Relaxed structures from a DFT study of Ba on Hf's site next to W on Hf's site in HfO2 (P21/c)

They can include metastable forms, forms that only their symmetry keeps from distorting, and reference structures, such as a clean host or a free molecule. Many lattices were held, and may come from another functional. Learned potentials proposed many of the starting structures, and made any amorphous part.

A supercell with the defect (1 Ba, 46 Hf, 96 O and 1 W atoms, charge -1, net moment 1 μB), relaxed in HSE06:
144
Lattice="-4.2489 10.3633 -5.2169 4.2489 10.3633 5.2169 11.0918 -5.1816 -5.2374" pbc="T T T"
Hf 7.627 5.456 -9.014
O 6.461 4.098 -7.96
O 6.17 6.613 -7.967
O 6.652 9.085 -7.717
O 8.476 0.499 -7.086
O 8.508 6.171 -7.139
O 8.526 11.252 -7.051
O 3.326 6.079 -7.041
Hf 5.009 4.998 -6.763
Hf 5.055 10.161 -6.74
Ba 7.543 2.567 -6.428
Hf 2.172 7.576 -6.308
Hf 7.264 7.629 -6.318
O 9.091 -1.832 -6.079
O 3.884 3.455 -6.043
O -1.192 8.648 -5.995
O 3.899 8.641 -6.029
O 9.014 8.667 -6.016
O 9.533 3.919 -5.857
O 10.85 -3.929 -5.368
O 10.873 6.332 -5.416
O 5.714 6.534 -5.384
O 10.89 11.604 -5.405
O 10.823 1.249 -5.335
O 0.604 6.452 -5.316
O 0.622 11.619 -5.317
O 5.716 11.624 -5.323
O 5.633 1.191 -5.223
O 1.107 9.106 -5.084
O 6.21 9.129 -5.118
O 6.032 4.114 -5.048
O 8.048 6.87 -4.482
O -2.16 12.078 -4.457
O 2.923 6.908 -4.427
O 2.907 12.121 -4.386
O 8.036 12.056 -4.436
Hf 9.732 -2.342 -4.158
O 8.183 1.71 -4.157
Hf 4.655 2.805 -4.153
Hf 4.647 7.979 -4.156
Hf -0.466 13.2 -4.173
Hf 9.741 13.172 -4.165
Hf -0.453 7.963 -4.139
Hf 9.746 7.966 -4.146
Hf 4.649 13.171 -4.13
Hf 9.87 2.817 -3.987
Hf 12.005 0.206 -3.705
Hf 6.881 0.276 -3.704
Hf 1.764 5.399 -3.681
Hf 6.861 5.42 -3.691
Hf 12.026 5.353 -3.712
Hf 12.001 10.514 -3.726
Hf 1.786 10.58 -3.706
Hf 6.88 10.566 -3.678
Hf 6.835 15.764 -3.71
O 8.583 -0.875 -3.409
O 3.463 4.321 -3.41
O 8.582 4.316 -3.402
O 8.549 9.423 -3.4
O -1.694 9.51 -3.377
O 3.478 9.502 -3.436
O 8.438 14.606 -3.413
O 3.488 14.702 -3.426
O 10.33 11.597 -2.899
O 10.43 6.483 -2.764
O 10.485 1.335 -2.671
O 5.299 1.362 -2.679
O 0.188 6.547 -2.704
O 5.305 6.525 -2.742
O 0.15 11.699 -2.749
O 5.304 11.691 -2.727
O 5.279 16.895 -2.718
O 5.782 -1.324 -2.499
O 0.71 3.825 -2.517
O 5.783 3.858 -2.48
O 5.774 9.026 -2.507
O 10.887 8.974 -2.54
O 0.616 9.11 -2.451
O 0.682 14.187 -2.508
O 5.755 14.206 -2.494
O 10.877 3.853 -2.41
O 2.509 0.869 -1.811
O 12.735 6.008 -1.823
O 2.496 6.066 -1.819
O 7.619 6.084 -1.808
O 2.486 11.21 -1.823
O 7.619 11.227 -1.815
O 2.494 16.395 -1.781
O 7.565 0.824 -1.727
W -0.967 10.32 -1.745
Hf -0.866 4.917 -1.551
Hf 4.229 -0.201 -1.531
Hf 4.218 4.989 -1.548
Hf 9.314 4.975 -1.518
Hf 4.221 10.139 -1.535
Hf 9.388 10.19 -1.533
Hf -0.875 15.319 -1.529
Hf 4.217 15.323 -1.525
Hf 1.339 2.375 -1.099
Hf 6.43 2.386 -1.084
Hf 11.562 2.353 -1.059
Hf 11.566 7.538 -1.116
Hf 6.469 7.586 -1.081
Hf 1.342 12.718 -1.077
Hf 6.442 12.734 -1.098
Hf 1.332 17.92 -1.086
Hf 1.31 7.581 -1.027
O 3.069 13.771 -0.856
O 3.046 3.479 -0.814
O 8.147 3.461 -0.803
O 13.272 3.456 -0.816
O 3.071 8.625 -0.819
O 8.175 8.678 -0.792
O 4.915 6.447 -0.136
O 9.98 6.448 -0.134
O 4.871 11.599 -0.134
O 0.26 3.912 0.124
O 5.345 3.943 0.109
O 10.435 3.928 0.124
O 5.369 9.11 0.101
O 10.526 9.093 0.086
O 0.24 14.228 0.103
O 5.354 14.298 0.094
O 0.259 19.468 0.055
O 0.545 8.884 0.419
O 2.162 6.794 0.764
O 7.197 6.927 0.811
O 12.293 6.887 0.785
O 2.074 12.068 0.791
O 7.142 12.113 0.807
O 2.044 17.312 0.869
Hf 3.815 7.965 1.063
Hf 8.927 8.022 1.066
Hf 3.818 13.141 1.052
Hf 6.027 5.407 1.514
Hf 6.021 10.575 1.516
O 2.701 14.663 1.684
O 2.602 4.275 1.826
O 2.696 9.494 1.814
O 7.738 9.507 1.809
O 4.463 6.501 2.468
O 4.456 11.685 2.491
O 4.968 9.004 2.707
Hf 3.375 10.128 3.67
